DFT results

| Crystal | Case | Method | Remark | Result |
|---|---|---|---|---|
| a regular Si-O bond near the interface of SiO2 on Si(001) | 0.5 Å into the Si from interface 1, total charge 0, reaction: Si-O + H2O → Si-OH + H-O | RPBE | one path at one site in one model; not checked against measurements | formation energy of the initial state from the neutral site and gas-phase H2O 0.40 eV; saddle-point energy relative to the neutral site and H2O at infinite separation 1.77 eV; energy of the reaction-path end point relative to the neutral site and H2O at infinite separation 1.17 eV |
| near-interface O vacancy in the Al-doped HfO2/SiO2/Si(001) gate stack | 0.8 Å into the amorphous SiO2 from interface 2, the first interface of SiO2 with HfO2, total charge 0, reaction: Si-Si + H2O → Si-OH + H-Si | HISS | one path at one site in one model; an end point may not be fully relaxed; may include a change elsewhere in the stack; not checked against measurements | formation energy of the initial state from the neutral site and gas-phase H2O 0.20 eV; saddle-point energy relative to the neutral site and H2O at infinite separation 1.99 eV; energy of the reaction-path end point relative to the neutral site and H2O at infinite separation -1.19 eV |
| intact C-O bond near the SiO2/4H-SiC interface on the (1-100) face | 0.4 Å into the amorphous SiO2 from interface 1, total charge 0, reaction: C-O + H2O → C-OH + H-O | HSE06 hybrid DFT | one path at one site in one model; may include a change elsewhere in the stack; the reactants have a lower arrangement; not checked against measurements | formation energy of the initial state from the neutral site and gas-phase H2O 0.67 eV |